Calculated properties

TiCoGe in P-62m, #189; DFT-LDA; volume per atom: 13 Å³ per atom
BaAgZnGa2 in I-4m2, #119; PET-MAD-S 1.6 (machine-learned potential) (remark: without LO-TO splitting); top zone-centre optical mode: 160 1/cm